SrSiP2 in I-42d
functional: DFT-HSE06
computed E_gap: 1.82 eV

BiNbHTe in R3m
functional: DFT-PBE
computed E_gap: 0.00 eV